AuCl3 (P21/c), at 4 GPa | r2SCAN+D3(BJ) | longest distance from Au to its first shell of neighbours: 2.342 Å | change in volume: -15.48 %
VAu2 (Cmcm), +1.2% biaxial strain in the (010) plane | PBEsol | longest distance from Au to its first shell of neighbours: 2.874 Å | strain normal to the (010) plane: -0.769 %
orthorhombic Au1 Cu1 Sn8 (C222), +1.6% biaxial strain in the (010) plane | r2SCAN | longest distance from Au to its first shell of neighbours: 2.911 Å | strain normal to the (010) plane: -2.546 %
orthorhombic Au1 C1 Cl1 Se1 (Cmcm), -1% biaxial strain in the (010) plane | HSE06+D3 | longest distance from Au to its first shell of neighbours: 1.883 Å
triclinic Au1 Ni8 Pd1 Sn2 (P-1), at 5 GPa | r2SCAN | longest distance from Au to its first shell of neighbours: 2.723 Å | change in volume: -2.483 %
orthorhombic Au1 Sn2 Sr1 (Cmcm), -2% uniaxial strain along [100] | r2SCAN | longest distance from Au to its first shell of neighbours: 2.830 Å | mean transverse strain: 0.563 %
TiAu4 (Pnma) | r2SCAN | longest distance from Au to its first shell of neighbours: 2.984 Å
orthorhombic Au2 Cr1 (Pnma), at 12 GPa | PBEsol | longest distance from Au to its first shell of neighbours: 2.822 Å | change in volume: -6.538 %
orthorhombic Au1 Cd1 Y4 Zn2 (Pmm2), +2.25% biaxial strain in the (100) plane | r2SCAN | longest distance from Au to its first shell of neighbours: 3.154 Å | strain normal to the (100) plane: -2.298 %
orthorhombic Au1 Ta4 (Fmmm) | r2SCAN | longest distance from Au to its first shell of neighbours: 3.446 Å
monoclinic Au1 Cu3 Pd1 (Cm), at 4 GPa | r2SCAN | longest distance from Au to its first shell of neighbours: 2.734 Å | change in volume: -2.319 %
orthorhombic Ag1 Au1 Pd2 W2 (Imma), at 12 GPa | r2SCAN | longest distance from Au to its first shell of neighbours: 2.877 Å | change in volume: -5.191 %
CrAu5 (Cmmm) | PBEsol | longest distance from Au to its first shell of neighbours: 2.952 Å
tetragonal Au4 Ni3 (I4/mmm), +2.4% uniaxial strain along [100] | PBEsol (remark: doubtful) | longest distance from Au to its first shell of neighbours: 2.915 Å
monoclinic Ag2 Au1 Sb4 (C2/m), -1% biaxial strain in the (001) plane | r2SCAN | longest distance from Au to its first shell of neighbours: 2.911 Å | strain normal to the (001) plane: 1.679 %
Ni3AuSn2Sb (Cm), +2% biaxial strain in the (001) plane | r2SCAN | longest distance from Au to its first shell of neighbours: 2.844 Å | strain normal to the (001) plane: -1.745 %